Calculated properties

| compound | space group | case | theory | remark | result |
|---|---|---|---|---|---|
| rutile-phase TiO2 containing 2 Al in place of Ti and 1 vacant O site per 16 formula units | - | lowest arrangement found, (100) film at 0% biaxial strain, space group Cm, the ideal rutile cell's axes, single domain at 0 K and fixed strain | PBEsol | the same calculation in r2SCAN+rVV10 missed its lab check; functionals give different space groups; r2SCAN+rVV10 missed a lab check of how strain shifts anatase's soft mode; undoped rutile TiO2 comes out much too soft | change in out-of-plane polarization from 0 to 1 MV/cm, for the softer sign of the field 9.63 μC/cm2; stored energy density at an out-of-plane field of 1 MV/cm in the softer direction 4.68 J/cm³ |
| [Co(C6H5O3)(H2O)4]+ in water | - | octahedral, quartet, ligand bound by 1 carbonyl O and 1 phenolic O; ligand, in any protonation state: maltolate | ωB97M-V/SMD//B3LYP-D4 with no outer waters | - | Wiberg bond order from Co to the ligand's phenolic O 0.24; Wiberg bond order from Co to the ligand's carbonyl O 0.18; minimum Co–water Wiberg bond order 0.14; max Wiberg BO for Co–aqua bonds 0.15 |
| lanthanum bismuthide | Fm-3m | - | r2SCAN + Boltzmann transport with electron-phonon scattering | this method missed its lab check on Hall coefficients for a constant mean free path; without dispersion, so weakly bound layers or chains may lie too far apart; its Fermi surface is small, so slight doping could change this greatly; may not be converged; the functionals disagree on the Hall coefficient's sign | ordinary R_H at 295 K (low-field limit, negative if electron-like) -112 ×10⁻¹⁰ m³/C; lattice-scattering-limited Hall mobility at 295 K 98 cm2/V·s |
| beta-Ga2O3 | - | Tc on Ga's site, on the Ga site with 6 O neighbours at a mean 2.00 Å, net spin 2 μB at charge +2 and 3 μB at charge +1 | r2SCAN | from an extrapolated curve; such barriers missed their lab check, and real ones can be far lower | Marcus activation energy for electron capture by the defect in charge state +2 1.14 eV |
| ferroelectric orthorhombic hafnium oxide | - | point defect Si_{Hf}, charge +1, spin 1/2, about C1 symmetry, nucleus: Si with 6 O at 1.78 to 1.87 Å, part of the defect, 1.78 Å from the atom with the most spin | DD-PBE0 on HSE06 geometries | the electron may be partly the host's own; the isotropic part lacks core polarization | ²⁹Si a_iso 31.2 MHz; anisotropic ²⁹Si hyperfine constant b (A∥ = a + 2b) -0.58 MHz |
| gaseous B2Cl4 | - | name: diboron tetrachloride | B2GP-PLYP-D3(BJ)//ωB97X-D3(BJ) | - | VIE 10.61 eV; adiabatic ionization energy 9.87 eV; electron affinity E(optimized neutral) − E(optimized anion) 1.78 eV |
| amorphous InGaO_x (In/Ga = 2/1) | - | O atom (neighbours In at 2.08 Å (which has 5 O), In at 2.10 Å (6 O), In at 2.24 Å (6 O); 2.49 Å from the defect) at an O vacancy (charge 0; the missing O was bonded to 4 In; nearest metals In at 1.9 Å, In at 2.1 Å, In at 2.2 Å, In at 2.6 Å and In at 3.6 Å) | r2SCAN | not checked against measurements; a learned potential made the glass; it may ionize in a larger cell; with the core hole its sign may differ | initial-state oxygen 1s core-electron binding energy minus its mean value in the film without defects 0.09 eV; ΔE_B(O 1s, initial state) with respect to the same site in the defect-free cell 0.34 eV |
| interstitial H in a stack of amorphous Al2O3 between W(110) electrodes with 6.2 more O per nm² | - | located in the electrode at a distance of 3.8 Å from interface #1, areal concentration 8.8×10¹³ cm⁻² | PBEsol | one site in one model; not checked against measurements | defect formation energy at the electrode Fermi level, referenced to H2 molecules 0.59 eV |
| low-density amorphous structure of InGaZnO4 at 5.53 grams per cubic centimetre | - | O atom (bonded to 1 Ga and 2 Zn; 2.83 Å from the defect) at an O vacancy holding one H (charge +1; as H on metal; the missing O was bonded to 2 In and 1 Ga; nearest metals Ga at 2.0 Å, In at 2.1 Å, In at 2.7 Å, Ga at 3.0 Å and Zn at 3.3 Å) | r2SCAN | such values missed their lab check; a learned potential made the glass | NQCC C_Q for ¹⁷O 5.05 MHz; η (EFG) 0.32 |
| the aqueous cleavage of the Si-C bond of SiF3-CH3 (a cluster model of a low-k organosilicate) by HF2⁻ | - | 1 further explicit water, etchant at 1 mol/L, an alternative to the lowest path found, associative path | ωB97M-V/C-PCM//B3LYP-D4 | this method missed its lab check; with so few waters the separated reactants lie too high, so the etchant seems too reactive | Δ‡G at 25 °C (greatest increase from the reactants or any preceding local minimum) 137.8 kJ/mol |
| OH-terminated α-cristobalite SiO2(101) bearing 4.9 single Si–OH groups per square nanometer | - | surface O atom (bonded to Si, and to Mo of the adsorbate; 0.4 Å below the adsorbate-free surface's top heavy atom) beside the adsorbed product of the step O-Mo(NtBu)2(NMe2)* + O → O-Mo(NtBu)2(NMeCH2)* + OH (earlier: Mo(NtBu)2(NMe2)2 binds at O-H and loses NMe2 as HNMe2), adsorption density 0.61 nm⁻² | r2SCAN ΔSCF on r2SCAN+rVV10 geometries | its lab check passed, but had no case like this; the product may have lower forms | O 1s core-level binding energy (CLBE, from the surface's pre-adsorption vacuum level, aligned to one measured peak) 536.36 eV; O 1s core-level shift with respect to the substrate line -1.61 eV; initial-state contribution to the O 1s core-level shift relative to the substrate peak -0.61 eV; final-state relaxation term in BE(O 1s) − BE(substrate O 1s) -1.00 eV |
| methyl-terminated OSG (SiCOH) with Me/Si ≈ 0.67 (Si27C18O45H54 cell) | - | reaction Si-CH3 + H2O → Si-OH + CH4 of one molecule with one Si-CH3 bond, scissile bond of 1.84 Å chosen to give a low-energy product, attacked Si center bearing 3 O and 1 C, departing C bearing 3 H and 1 Si, angled 107°, 112° and 113° from that bond | PBE0-D3(BJ) on r2SCAN+rVV10 geometries | the same calculation in r2SCAN+rVV10 missed its lab check on reaction energies; the glass is a bond-switching model | ΔE_rxn (vs. free molecule + empty glass, by-product removed to the gas phase, negative = favourable) -1.23 eV |
| a-Al2O3 slab with 7.2 surface OH per nm² | - | reaction BCl3 → BCl2* + Cl*, slab cell with a surface area of 1.11 nm² | optB88-vdW//r2SCAN+rVV10 | r2SCAN+rVV10 missed its lab check on barriers; includes a surface proton's move; one patch of a glass that a learned potential made; other bonds change too; the slab has a lower form | surface reaction barrier starting from the adsorbed state 0.41 eV |
| gas-phase dissociative ionization e⁻ + InMe(iBu) → InMe⁺ + iBu + 2 e⁻ | - | - | B2GP-PLYP-D3(BJ)//ωB97X-D3(BJ) | not checked against measurements | thermochemical reaction threshold ΔE(0 K) 8.24 eV |
| Cp adsorbed on Si-terminated NiSi2(111) | - | - | rev-vdW-DF2 | - | Bader net charge Q_ads -0.53 e; ΔΦ (after minus before adsorption) at one adsorbate per 1.15 nm² -0.22 eV; largest harmonic frequency of the adsorbed species 3132 cm-1 |
| gas-phase dissociative ionization e⁻ + AlF3(thf) → AlF2(thf) + F⁺ + 2 e⁻ | - | thf: tetrahydrofuran | ωB97M-V//ωB97X-D3(BJ) | not checked against measurements | thermochemical reaction threshold ΔE(0 K) 24.67 eV |
| CuAl2 | I4/mcm | interstitial Al, having pushed one Cu off its site | LAK + defect scattering theory | not checked against measurements; less reliable, as a host atom has left its site | direction-averaged residual resistivity per atomic percent in the dilute limit 5.64 μΩ cm per at.% |
| clean AlN(10-10) surface | - | etch step *NH + HCl(g) → Cl (on 1 Al) + *NH-H (HCl splitting its H-Cl bond; once the site has reacted with 1 HCl), 0.93 nm² slab model | transition-state theory on r2SCAN+rVV10 | not checked against measurements | common logarithm of the rate coefficient in s⁻¹ for crossing the barrier from the adsorbed state at 25 °C 9.1; common logarithm of the rate coefficient in s⁻¹ for crossing the barrier from the adsorbed state at 250 °C 10.4; common logarithm of the rate coefficient in s⁻¹ for crossing the barrier from the adsorbed state at 600 °C 11.0 |
| V_O defect in amorphous In-Ga-Zn oxide, In/Ga/Zn = 1/2/1 | - | 171-atom supercell, sample 4 | HSE06 (relaxed in HSE06) | a learned potential made the glass; not checked against measurements; the RPA puts such levels lower in energy | E_CBM − ε(+2/0), each charge state in its own ground-state site -0.28 eV |
| silicon | - | B_{Si}-N_{Si}, charge -1, spin 1/2, about C3v symmetry, nucleus: Si with 1 B at 2.01 Å and 3 Si at 2.36 to 2.38 Å, 2.01 Å from the atom with the most spin, mean of 3 alike | PBEsol on HSE06 geometries | sensitive to the k-mesh; the isotropic part lacks core polarization | ²⁹Si a_iso 13.4 MHz; anisotropic ²⁹Si hyperfine constant b (A∥ = a + 2b) 0.19 MHz |
| niobium arsenide | I41md | suspended (001)-oriented film, 1.77 nm in thickness,, 12-atomic-layer asymmetric slab, ordered N adsorption on the Nb-terminated top side at 8.3 × 10¹⁴ atoms/cm², 300 K, conduction along the low-conductance in-plane <100> axis | PBEsol on rescaled r2SCAN geometries | not checked against measurements | conductance per unit width in the ballistic limit (Fermi energy shifted by -0.2 eV) 9.28 G₀/nm; conductance per unit width in the ballistic limit (Fermi energy shifted by -0.1 eV) 8.44 G₀/nm; conductance per unit width in the ballistic limit (Fermi energy shifted by +0.1 eV) 5.28 G₀/nm; conductance per unit width in the ballistic limit (Fermi energy shifted by +0.2 eV) 3.97 G₀/nm |
| Ir(111), with a quarter layer of O in fcc hollows (2×2) | - | C atom (bonded to 3 H and C; one of 3 alike) of intact adsorbed AlEt3, coverage 0.98 per nm² | r2SCAN on r2SCAN+rVV10 geometries | at best metastable, as a reacted form is lower | ground-state q_Bader(C) 0.01 e; Bader atomic charge q(C) in the core-hole final state, hole charge counted -1.10 e; Bader electrons gained by the adsorbate upon core-hole creation (overestimates the charge transfer) 0.50 |
| amorphous InGaZnO_x (In/Ga/Zn molar ratio 4/1/1) | - | O atom (bonded to 2 In and 2 Zn; to 2 In and 1 Zn without the defect; 3.82 Å from the defect) at interstitial H (charge -1; as a hydroxyl; nearest metals Zn at 2.5 Å, In at 2.8 Å, In at 2.8 Å, Ga at 3.0 Å and Ga at 3.1 Å) | LAK on r2SCAN geometries | such values missed their lab check; a learned potential made the glass; it may ionize in a larger cell; metals trap two of the electrons, and in HSE06 such forms are almost never as stable as charge +1 | NQCC C_Q for ¹⁷O 1.55 MHz |
| bixbyite indium oxide | - | point defect N_{O}, charge state +3, total spin 1, approximate point group C1 | r2SCAN on HSE06 geometries | - | total indium spin population 0.05 electrons; total nitrogen spin population 1.20 electrons; total oxygen spin population 0.76 electrons |
| (21-32) twin boundary in hcp Zr | - | - | PBEsol | the same calculation in r2SCAN missed its lab check | interfacial energy of the grain boundary 0.614 J/m^2 |
| L12 VRh3 | - | - | RPBE | not checked against measurements | combined area of the spin-up and spin-down Fermi surfaces 32.7 Å⁻²; ⟨v_F⟩ 5.48 ×10⁵ m/s; Fermi-level DOS per atom 0.604 states/(eV atom) |
| diffusion of subsurface N toward the Ni/Si-terminated NiSi(111) surface | - | axes b < a < c, the most weakly bound atom of an adsorbed layer of 5.2 N atoms/nm² (4 per cell), with the others left on the surface, from its most stable site 2.15 to 4.3 Å deep to that up to 2.15 Å deep | BEEF-vdW + harmonic transition-state theory on rescaled rev-vdW-DF2 geometries and vibrations | not checked against measurements; the layer reconstructs the surface, and other reconstructions may be lower | log10 k (k in s⁻¹) at 200 °C 3.9; log10 k (k in s⁻¹) at 300 °C 5.5; log10 k (k in s⁻¹) at 400 °C 6.6 |
| GeCl3⁻ + OH channel of dissociative attachment to GeCl3(OH) in the gas phase | - | - | r2SCAN-D4//ωB97X-D3(BJ) | not checked against measurements | thermochemical reaction threshold ΔE(0 K) 0.24 eV |
| clean Ge(001)-2×1 | - | reaction Al (second layer) + Ge (top layer) → Al (top layer) + Ge (second layer) (direct exchange between the top two layers; the two bonded atoms swap places directly, with no adatom or vacancy to help), 2.56 nm² cell | transition-state theory on HSE06-D3(BJ)//r2SCAN+rVV10 | not checked against measurements; its electronic state is in doubt | log10 of the rate constant in s⁻¹ at 300 °C 0.8; log10 of the rate constant in s⁻¹ at 400 °C 2.7; log10 of the rate constant in s⁻¹ at 500 °C 4.1 |
| monoclinic zirconia | P21/c | C_{O}-H_{i}, charge-state-specific ground-state geometry | HSE06 | not checked against measurements | formation energy change ΔE_form at the VBM for defect charge +1 and a -1.5% hydrostatic change in cell volume 46 meV; formation energy change ΔE_form at the VBM for defect charge +1 and a +1.5% hydrostatic change in cell volume -51 meV; formation enthalpy change of the defect in charge state +1 with -2% equibiaxial strain in the (001) plane, Fermi energy at the valence-band edge 175 meV; formation enthalpy change of the defect in charge state +1 with +2% equibiaxial strain in the (001) plane, Fermi energy at the valence-band edge -211 meV; formation energy change ΔE_form at the VBM for defect charge +1 (uniaxial stress ∥ [100], -1% strain) 2 meV; formation energy change ΔE_form at the VBM for defect charge +1 (uniaxial stress ∥ [100], +1% strain) -1 meV |
| 3C-silicon carbide | - | V_{C}-H_{i}, 3C polytype, charge 0, spin 1/2, about C2v symmetry, nucleus: H with 2 Si at 1.63 to 1.66 Å, part of the defect, 1.63 Å from the atom with the most spin | DD-PBE0 on HSE06 geometries | - | isotropic ¹H HFCC a_iso -62.6 MHz; ¹H dipolar hyperfine coupling T (A∥ = a_iso + 2T) 22.2 MHz; Voronoi atomic spin population ρ 0.155 electrons |
| amorphous InGaO_x (In/Ga = 1/5) | - | O atom (bonded to 3 Ga; 3.75 Å from the defect) at interstitial H (charge +1; as a hydroxyl; nearest metals Ga at 2.3 Å, Ga at 2.4 Å, Ga at 2.5 Å, Ga at 2.8 Å and Ga at 3.4 Å) | r2SCAN | not checked against measurements; a learned potential made the glass; includes a lasting rearrangement of the glass; without the cell's charged background, about 0.2 eV higher per unit of positive charge; with the core hole its sign may differ | initial-state oxygen 1s core-electron binding energy minus its mean value in the film without defects 0.83 eV; ΔE_B(O 1s, initial state) with respect to the same site in the defect-free cell 0.41 eV |